DFT results

the (110) tetragonal TiTa4W5 surface in P4/mmm (9.0 Å thick film) was studied in GAM, where its density of states within about 0.2 eV of the Fermi level equals 0.972 states/eV per atom.
Within HSE06, triclinic TiGa6AlAs8 in P1 (mid pair) is found to have a calculated widest gap near the Fermi level of 0.823 eV, a calculated gap between filled and empty levels of 0.823 eV, a net spin moment of the cell of 2 μB and a largest spin moment on one atom of 0.895 μB.
orthorhombic ordered In0.5Ga0.5Sb in Pmc21 was studied in PBEsol, where its bulk modulus equals 46 GPa.
the (100) tetragonal Hf2IrSi2 surface in P4/mbm (9.3 Å thick film) was studied in LDA (remark: doubtful: it includes the strain energy of another functional's geometry), where its surface energy equals 2.44 J/m².